First-principles data

HSE06 gives a substitutional Li impurity in alpha-tin in Fd-3m (1 out of 32) a DOS near EF (about ±0.4 eV) of 0.250 states/eV per atom.